r²SCAN ΔSCF on r²SCAN+rVV10 geometries predicts that an O atom (bonded to C, and to Hf of the surface; one of 2 alike) of intact adsorbed CO2 on clean monoclinic HfO2(-111) surface (at a coverage of 0.76/nm²) (remark: not checked against measurements) has a core-level O 1s binding-energy shift (relative to O bonded to C in gaseous CO2) of -4.72 eV, an initial-state part of the O 1s shift (relative to O bonded to C in gaseous CO2) of -2.04 eV and a final-state (screening) part of the O 1s shift (relative to O bonded to C in gaseous CO2) of -2.68 eV. HSE06 ΔSCF gives an O atom (bonded to 3 Hf at 2.02 to 2.11 Å; 2.3 Å from the defect's centre; 1.2 Å into the amorphous HfO2 from the interface) at interstitial H (charge -1; 3.0 Å into the amorphous HfO2 from the interface) in a stack of amorphous HfO2 on an amorphous SiO2 substrate (remark: atoms' shifts narrowly missed their lab check; one small model of the interface) a core-level O 1s binding-energy shift (relative to the same atom without the defect) of -0.62 eV. r²SCAN ΔSCF gives C on Al's site in α-Al2O3 [R-3c] (charge -1, atom: O with 1 C at 1.50 Å and 3 Al at 1.94 to 2.12 Å, 1.5 Å from the defect) (remark: such values missed their lab check) a core-level O 1s binding-energy shift (relative to the perfect crystal) of 0.46 eV, an initial-state part of the O 1s shift (relative to the perfect crystal) of 0.91 eV and a final-state (screening) part of the O 1s shift (relative to the perfect crystal) of -0.45 eV. r²SCAN ΔSCF on HSE06+D3(BJ) geometries gives an O atom (bonded to 1 O at 1.46 Å and 2 Hf at 2.17 to 2.18 Å; 0.0 Å from the defect's centre; 1.8 Å into the amorphous HfO2 from the interface) at an O dangling bond (backed by two Hf) (charge +1; 1.8 Å into the amorphous HfO2 from the interface) in a stack of single-layer MoS2 with an amorphous HfO2 overlayer (remark: atoms' shifts narrowly missed their lab check; one small model of the interface) a core-level O 1s binding-energy shift (relative to the same atom without the defect) of 0.98 eV. HSE06 ΔSCF on r²SCAN geometries gives an O atom (of a hydroxyl; neighbours Ga at 1.92 Å (which has 4 O), In at 2.22 Å (6 O); H at 0.975 Å; 0.97 Å from the defect) at interstitial H (charge -1; as a hydroxyl; nearest metals Ga at 2.4 Å, Zn at 2.7 Å, In at 2.7 Å, Ga at 2.9 Å and Ga at 3.0 Å) in amorphous InGaZnO4 (remark: a learned potential made the glass; metals trap two of the electrons, and in HSE06 such forms are almost never as stable as charge +1; includes a lasting rearrangement of the glass; without the cell's charged background, about 0.2 eV higher per unit of positive charge) a core-level O 1s binding-energy shift (relative to its element's mean in the defect-free film) of 1.54 eV. LAK ΔSCF on r²SCAN geometries gives an O atom (of a hydroxyl; neighbours Ga at 1.97 Å (which has 5 O), Zn at 2.04 Å (5 O); H at 0.974 Å; 0.97 Å from the defect) at interstitial H (charge -1; as a hydroxyl; nearest metals Ga at 2.4 Å, Zn at 2.4 Å, Ga at 2.7 Å, Ga at 2.8 Å and Ga at 2.8 Å) in amorphous GaZnO_x (Ga/Zn = 1/1) (remark: a learned potential made the glass; metals trap two of the electrons, and in HSE06 such forms are almost never as stable as charge +1; includes a lasting rearrangement of the glass; without the cell's charged background, about 0.2 eV higher per unit of positive charge) a core-level O 1s binding-energy shift (relative to its element's mean in the defect-free film) of 0.80 eV. LAK ΔSCF on r²SCAN geometries predicts that an O atom (of a hydroxyl; neighbours In at 2.18 Å (which has 5 O), In at 2.20 Å (6 O), In at 2.25 Å (5 O); H at 0.972 Å; 0.97 Å from the defect) at interstitial H (charge +1; as a hydroxyl; nearest metals In at 2.6 Å, In at 2.6 Å, In at 2.7 Å, In at 3.1 Å and In at 3.3 Å) in amorphous In2O3 (remark: a learned potential made the glass; without the cell's charged background, about 0.2 eV higher per unit of positive charge) has a core-level O 1s binding-energy shift (relative to its element's mean in the defect-free film) of 2.23 eV. PBEsol ΔSCF on r²SCAN geometries gives an O atom (bonded to 3 Al at 1.74 to 1.85 Å; 3.5 Å into the amorphous Al2O3 from the electrode's outer plane) in a stack of a-Al2O3 between ruthenium (0001) contacts (remark: atoms' shifts narrowly missed their lab check; one small model of the interface; the stack has a lower, rebuilt form; the shift's zero is unsure by a few tenths of an eV) a core-level O 1s binding-energy shift (relative to the mean line 3 to 5.5 Å from the metal in the amorphous Al2O3) of -0.05 eV, an initial-state part of the O 1s shift (relative to the mean line 3 to 5.5 Å from the metal in the amorphous Al2O3) of 0.00 eV and a final-state (screening) part of the O 1s shift (relative to the mean line 3 to 5.5 Å from the metal in the amorphous Al2O3) of -0.05 eV. RPBE ΔSCF on r²SCAN+rVV10 geometries gives an O atom (bonded to H and C, and to Rh of the surface; donating an H bond to O) of intact adsorbed acetylacetone (enol) on clean Rh(111) (at a coverage of 1.01/nm²) (remark: not checked against measurements) a core-level O 1s binding-energy shift (relative to O bonded to H and C in gaseous Hacac, after adding the adsorbate-free surface's work function) of -1.42 eV. PBEsol ΔSCF on r²SCAN+rVV10 geometries gives an O atom (bonded to N, and to Si of the surface) of intact adsorbed N2O on clean CoSi2(111) with the surface stacking sequence Si/Co/Si (at a coverage of 0.91/nm²) (remark: not checked against measurements; at best metastable, as a reacted form is lower) a core-level O 1s binding-energy shift (relative to O bonded to N in gaseous N2O, after adding the adsorbate-free surface's work function) of -5.08 eV. HSE06 ΔSCF gives an O atom (bonded to 3 Hf at 2.04 to 2.15 Å; 4.3 Å into the amorphous HfO2 from the interface) in a stack of amorphous HfO2 on an amorphous In3GaZn2O8 substrate (remark: atoms' shifts narrowly missed their lab check; one small model of the interface; includes this model's interface dipole) a core-level O 1s binding-energy shift (relative to the mean line inside the amorphous In3GaZn2O8) of -0.08 eV. PBEsol ΔSCF on HSE06 geometries predicts that an O atom (bonded to 2 Al at 1.83 to 1.98 Å and 2 Hf at 2.12 to 2.25 Å; at the interface) in a stack of o-HfO2(100)/a-Al2O3 heterostructure (remark: atoms' shifts narrowly missed their lab check; one small model of the interface) has a core-level O 1s binding-energy shift (relative to the mean line inside the orthorhombic HfO2) of 0.86 eV, an initial-state part of the O 1s shift (relative to the mean line inside the orthorhombic HfO2) of 0.36 eV and a final-state (screening) part of the O 1s shift (relative to the mean line inside the orthorhombic HfO2) of 0.50 eV. LAK ΔSCF on r²SCAN geometries predicts that an O atom (of a hydroxyl; neighbours Ga at 1.91 Å (which has 5 O), Ga at 2.03 Å (5 O), In at 2.63 Å (7 O); H at 0.985 Å; 0.99 Å from the defect) at interstitial H (charge -1; as a hydroxyl; nearest metals Ga at 2.5 Å, Ga at 2.5 Å, Ga at 2.5 Å, In at 2.5 Å and Ga at 3.1 Å) in amorphous InGaO_x (In/Ga = 1/1) (remark: a learned potential made the glass; metals trap two of the electrons, and in HSE06 such forms are almost never as stable as charge +1; includes a lasting rearrangement of the glass; without the cell's charged background, about 0.2 eV higher per unit of positive charge) has a core-level O 1s binding-energy shift (relative to its element's mean in the defect-free film) of 1.19 eV. HSE06 ΔSCF predicts that an O atom (bonded to 1 H at 0.96 Å and 1 Si at 1.65 Å with an angle of 116°; 0.7 Å into the amorphous SiO2 from the interface) in a stack of (111)Si/SiO2 structure (model no. 2) (remark: atoms' shifts narrowly missed their lab check; one small model of the interface) has a core-level O 1s binding-energy shift (relative to the mean line inside the amorphous SiO2) of -1.06 eV. PBEsol ΔSCF on r²SCAN geometries gives a N vacancy complexed with an O atom occupying a N lattice site in wurtzite GaN (charge 0, atom: O with 4 Ga at 1.93 to 2.20 Å, part of the defect) (remark: such values missed their lab check) a core-level O 1s binding-energy shift (relative to O on N's site at charge +1) of -1.03 eV. LAK ΔSCF on r²SCAN geometries gives an O atom (neighbours In at 2.06 Å (which has 5 O), In at 2.09 Å (5 O), In at 2.15 Å (5 O)) in amorphous In-Ga-Zn oxide (In:Ga:Zn = 3:1:1) (defect-free, quenched sample 1) (remark: not checked against measurements; a learned potential made the glass) a core-level O 1s binding-energy shift (relative to its element's mean in the defect-free film) of -0.06 eV. HSE06 ΔSCF predicts that an O atom (bonded to 1 Sn at 1.92 Å and 2 In at 2.15 to 2.18 Å; bonded to the added Sn; 1.1 Å into the amorphous InGaZnO4 from the interface) at Sn on Ga's site with added H (charge +2; 3.1 Å into the amorphous InGaZnO4 from the interface) in a stack of amorphous SiO2 on an amorphous InGaZnO4 substrate (remark: atoms' shifts narrowly missed their lab check; one small model of the interface) has a core-level O 1s binding-energy shift (relative to the same atom without the defect) of 1.04 eV. HSE06 ΔSCF on r²SCAN geometries gives an O atom (of a hydroxyl; neighbours Ga at 1.87 Å (which has 4 O), In at 2.17 Å (6 O); H at 1.016 Å; 1.02 Å from the defect) at interstitial H (charge +1; as a hydroxyl; nearest metals Ga at 2.3 Å, In at 2.5 Å, Ga at 2.7 Å, Ga at 2.8 Å and In at 3.1 Å) in amorphous InGaO_x (In/Ga = 1/2) (remark: a learned potential made the glass; without the cell's charged background, about 0.2 eV higher per unit of positive charge) a core-level O 1s binding-energy shift (relative to its element's mean in the defect-free film) of 1.17 eV. HSE06 ΔSCF on r²SCAN geometries predicts that the O interstitial complexed with the H interstitial in diamond-cubic Ge (at the measured lattice, charge +1, atom: O with 1 H at 0.98 Å and 2 Ge at 1.91 Å, part of the defect) (remark: such values missed their lab check; one k-point can split like atoms by about 0.3 eV) has a core-level O 1s binding-energy shift (relative to interstitial O at charge 0) of 2.92 eV. r²SCAN ΔSCF gives an O atom (of a hydroxyl; neighbours Ga at 1.92 Å (which has 4 O), Ga at 1.93 Å (5 O); H at 0.968 Å; 0.97 Å from the defect) at interstitial H (charge +1; as a hydroxyl; nearest metals Ga at 2.5 Å, Ga at 2.6 Å, Ga at 2.9 Å, Ga at 3.0 Å and Ga at 3.3 Å) in amorphous Ga2O3 (remark: a learned potential made the glass; without the cell's charged background, about 0.2 eV higher per unit of positive charge) a core-level O 1s binding-energy shift (relative to its element's mean in the defect-free film) of 1.91 eV. PBEsol ΔSCF on r²SCAN+rVV10 geometries gives an O atom (bonded to H and C; donating an H bond to N) of intact adsorbed acetic acid on clean (10-10) surface of AlN (at a coverage of 1.08/nm²) (remark: not checked against measurements; at best metastable, as a reacted form is lower) a core-level O 1s binding-energy shift (relative to O bonded to H and C in gaseous AcOH) of -3.77 eV. r²SCAN ΔSCF gives an O atom (neighbours Ga at 1.90 Å (which has 4 O), In at 2.06 Å (4 O), In at 2.14 Å (6 O); 2.94 Å from the defect) at an O vacancy holding one H (charge +1; as H on metal; the missing O was bonded to 1 In, 1 Ga and 1 Zn; nearest metals Ga at 1.8 Å, In at 2.3 Å, Zn at 2.6 Å, Ga at 3.3 Å and Zn at 3.5 Å) in amorphous In-Ga-Zn oxide (In:Ga:Zn = 2:1:1) (remark: not checked against measurements; a learned potential made the glass; without the cell's charged background, about 0.2 eV higher per unit of positive charge) a core-level O 1s binding-energy shift (relative to its element's mean in the defect-free film) of 0.10 eV. PBEsol ΔSCF on HSE06 geometries gives an O atom (bonded to 3 Hf at 2.06 to 2.24 Å; 1.9 Å into the amorphous HfO2 from the interface) in a stack of amorphous HfO2 on amorphous InGaZnO4 (remark: atoms' shifts narrowly missed their lab check; one small model of the interface; the band offset between the layers probably has the wrong sign) a core-level O 1s binding-energy shift (relative to the mean line inside the amorphous InGaZnO4) of -0.37 eV, an initial-state part of the O 1s shift (relative to the mean line inside the amorphous InGaZnO4) of -0.50 eV and a final-state (screening) part of the O 1s shift (relative to the mean line inside the amorphous InGaZnO4) of 0.13 eV. PBEsol ΔSCF on r²SCAN geometries predicts that As on Si's site next to Mg on Si's site in α-quartz SiO2 [P3221] (charge -1, atom: O with 1 As at 1.62 Å and 1 Mg at 1.99 Å, 1.6 Å from the defect) (remark: such values missed their lab check) has a core-level O 1s binding-energy shift (relative to the perfect crystal) of -1.35 eV. PBEsol ΔSCF on r²SCAN+rVV10 geometries predicts that an O atom (in C8H10O2Ru; bonded to C, and to 2 W of the surface) of the adsorbed product of the step Ru(dmbd)(CO)3 → Ru(dmbd)(CO)2* + CO* (dmbd = 2,3-dimethylbutadiene) on clean W(110) (at a coverage of 0.88/nm²) (remark: not checked against measurements; the product may have lower forms) has a core-level O 1s binding-energy shift (relative to O bonded to C in gaseous Ru(dmbd)(CO)3, after adding the adsorbate-free surface's work function) of -2.60 eV. PBEsol ΔSCF on r²SCAN+rVV10 geometries predicts that an O atom (bonded to C, and to Si of the surface) of intact adsorbed CO on bare (0001) β-Si3N4 (at a coverage of 0.67/nm²) (remark: not checked against measurements; the surface is metastable, as it has a lower form; less sure, as electrons probably drifted into a level that the hole pulls down) has a core-level O 1s binding-energy shift (relative to O bonded to C in gaseous CO) of -4.18 eV. r²SCAN ΔSCF gives an O atom (of a hydroxyl; neighbours Zn at 1.95 Å (which has 4 O), In at 2.23 Å (5 O); H at 0.996 Å; 1.0 Å from the defect) at interstitial H (charge -1; as a hydroxyl; nearest metals Zn at 2.4 Å, Zn at 2.5 Å, In at 2.6 Å, Zn at 2.7 Å and In at 2.9 Å) in amorphous InZnO_x (In/Zn = 1/5) (remark: a learned potential made the glass; it may ionize in a larger cell; metals trap two of the electrons, and in HSE06 such forms are almost never as stable as charge +1; without the cell's charged background, about 0.2 eV higher per unit of positive charge) a core-level O 1s binding-energy shift (relative to its element's mean in the defect-free film) of 0.10 eV. r²SCAN ΔSCF on HSE06 geometries predicts that an O atom (bonded to 2 Si at 1.64 to 1.66 Å with an angle of 145°; 1.7 Å from the defect's centre; 0.1 Å into the Si from the Si/SiO2 interface at the channel's upper face) at a Si dangling bond (backed by two Si and one O) (charge 0; spin moment 1 μB; 0.5 Å into the Si from the Si/SiO2 interface at the channel's upper face) in a stack of La-doped HfO2/SiO2/Si(001) (remark: atoms' shifts narrowly missed their lab check; one small model of the interface; the mean of any spin-split line; includes this model's interface dipole) has a core-level O 1s binding-energy shift (relative to the mean line inside the amorphous SiO2 on the channel's upper face without the defect) of -1.21 eV. PBEsol ΔSCF on r²SCAN+rVV10 geometries predicts that an O atom (bonded to Al and 2 Ru of the surface) of reacted N2O (split into N2 (on Ru) and O (on Al and Ru)) on clean (110) surface of RuAl (at a coverage of 1.00/nm²) (remark: not checked against measurements; other products may be lower) has a core-level O 1s binding-energy shift (relative to O bonded to N in gaseous N2O, after adding the adsorbate-free surface's work function) of -6.89 eV. PBEsol ΔSCF on r²SCAN geometries gives the H interstitial in α-SnO (charge +1, atom: O with 1 H at 0.99 Å and 3 Sn at 2.24 to 2.34 Å, 1.0 Å from the defect) (remark: such values missed their lab check) a core-level O 1s binding-energy shift (relative to the perfect crystal) of 1.46 eV. r²SCAN ΔSCF predicts that an O atom (of a hydroxyl; neighbours In at 2.20 Å (which has 6 O), In at 2.23 Å (6 O), In at 2.27 Å (5 O); H at 0.999 Å; 1.0 Å from the defect) at interstitial H (charge +1; as a hydroxyl; nearest metals In at 2.6 Å, In at 2.6 Å, In at 2.7 Å, Ga at 2.8 Å and Ga at 2.9 Å) in In-Ga-Zn oxide (amorphous, 3:1:2 metal atomic ratio) (remark: a learned potential made the glass; without the cell's charged background, about 0.2 eV higher per unit of positive charge) has a core-level O 1s binding-energy shift (relative to its element's mean in the defect-free film) of 1.34 eV. HSE06 ΔSCF on r²SCAN geometries predicts that an O atom (neighbours Zn at 1.99 Å (which has 4 O), In at 2.13 Å (6 O), In at 2.21 Å (5 O), In at 2.31 Å (6 O)) in amorphous In-Ga-Zn oxide (In:Ga:Zn = 5:1:3) (defect-free, quenched sample 2) (remark: not checked against measurements; a learned potential made the glass) has a core-level O 1s binding-energy shift (relative to its element's mean in the defect-free film) of -0.28 eV.